First-principles data

Formula & Space group & experimental value & Functional & Remark & Formation energy [eV per atom] \\
\hline
Sc2GaAlO6 & R3, No. 146 & - & SevenNet-l3i5 (machine-learned potential) & - & -2.93 \\
Pt6PbSi2 & P-62m, No. 189 & - & PBE & doubtful: it includes the strain energy of another functional's geometry & -0.27 \\
Mg2SnSe3 & Immm, No. 71 & - & r²SCAN & - & -1.05 \\
ZnCuO2 & P4/mmm, No. 123 & - & SevenNet-l3i5 (machine-learned potential) & - & -0.65 \\
Li2H2OTe & Pm & - & MACE-MPA-0 (machine-learned potential) & doubtful: it includes the strain energy of another functional's geometry & -0.99 \\
SnGe2Te3 & I4/mmm, No. 139 & - & r²SCAN & doubtful: it includes the strain energy of another functional's geometry & -0.07 \\
ordered Sn0.1Ge0.1Si0.8 & R3m, No. 160 & - & PBE & - & 0.08 \\
Li2SiO3 & Cmc21, No. 36 & formation enthalpy = -1648.1 kJ/mol (298 K) & PBE & doubtful: it includes the strain energy of another functional's geometry & -2.52 \\
Mn4Ru2Co9Si5 & R-3m, No. 166 & - & PBE & - & -0.38 \\
BaSrHf2O6 & Fm-3m, No. 225 & - & WC & doubtful: it includes the strain energy of another functional's geometry & -3.59 \\
Fe9Ga2Si & I4/mmm, No. 139 & - & PBE & - & -0.16 \\
NaGe3P3 & Pmc21, No. 26 & - & PBEsol & doubtful: it includes the strain energy of another functional's geometry & -0.17 \\